Ti2WSi2 in P4/mbm by revTPSS -> density of electronic states g(E) within roughly 0.2 eV on either side of the Fermi level 0.395 states/eV per atom
TaNb2Mo5 in I4/mmm, -1.5% (001) biaxial strain, out-of-plane dimension fixed by HSE12+SOC -> density of electronic states g(E) within roughly 0.2 eV on either side of the Fermi level 0.405 states/eV per atom, ΔE vs. the undeformed cell 14.37 meV atom⁻¹, direction-averaged in-plane stress σ_ip (positive for tension) -9.921 GPa